formula; symmetry; functional; remark; energy of mixing from SiO2 and SnO2 in the P63/mmc structure [meV/atom]
Sn3SiO8; P3m1; HSE06; doubtful: the cell and its end members may not have kept one structure; 45.80